Computed values

According to DFT (LDA), rutile vanadium(IV) oxide has a density of 4.921 g cm⁻³, an average nearest-neighbor distance ⟨d<sub>NN</sub>⟩ of 1.884 Å, an a of 4.533 Å, a lattice constant c of 2.723 Å and a ⟨d<sub>NN</sub>⟩ (V site, 6-fold coordination) of 1.891 Å. In the lab, it shows a density of 4.65 g/cm³ (C4 (rutile type)) and a = 4.54 Å (rutile, X-ray diffraction).